Calculated properties

PBEsol run on AlAuTe2 (I-42d, tetragonal) (remark: without LO-TO splitting) finished: highest phonon wavenumber at q = 0 (without LO–TO splitting) = 308 1/cm
PBEsol run on AlRhMnNb (F-43m, cubic) (remark: without LO-TO splitting) finished: highest phonon wavenumber at q = 0 (without LO–TO splitting) = 314 1/cm
rev-vdW-DF2 run on CuClI (P21/m, monoclinic) (remark: without LO-TO splitting) finished: highest phonon wavenumber at q = 0 (without LO–TO splitting) = 250 1/cm
MACE-MPA-0 (machine-learned potential) run on Al2Ga4InSb7 (R3m, rhombohedral) (remark: without LO-TO splitting) finished: highest phonon wavenumber at q = 0 (without LO–TO splitting) = 283 1/cm
r2SCAN+D3(BJ) run on Sc2S2Se (R3m, rhombohedral) (remark: without LO-TO splitting) finished: highest phonon wavenumber at q = 0 (without LO–TO splitting) = 352 1/cm
MACE-MPA-0 (machine-learned potential) run on Al2VHfN2 (Amm2, orthorhombic) (remark: without LO-TO splitting) finished: highest phonon wavenumber at q = 0 (without LO–TO splitting) = 520 1/cm
r²SCAN run on ordered KTa0.5Nb0.5O3 (Cm, monoclinic), +1% uniaxial strain along [001] (remark: without LO-TO splitting) finished: highest phonon wavenumber at q = 0 (without LO–TO splitting) = 840 1/cm
r²SCAN run on ordered In0.5Al0.5S (C2/c, monoclinic) (remark: without LO-TO splitting) finished: highest phonon wavenumber at q = 0 (without LO–TO splitting) = 508 1/cm